Simulation summary

With PBE0-D3(BJ)//ωB97X-D3(BJ), we obtain for the gas-phase ion-pair formation e⁻ + XeF3 → XeF2⁺ + F⁻ + e⁻ (remark: not checked against measurements) a thermodynamic threshold energy at 0 K of 9.26 eV. With HSE06 on r²SCAN geometries, we obtain for an O atom (bonded to 2 In, 1 Ga and 1 Zn at 1.85 to 2.19 Å) in amorphous form of InGaZnO4 (defect-free, melt-quenched sample 2) (remark: such values missed their lab check; a learned potential made the glass) a C_Q(¹⁷O) of -2.32 MHz.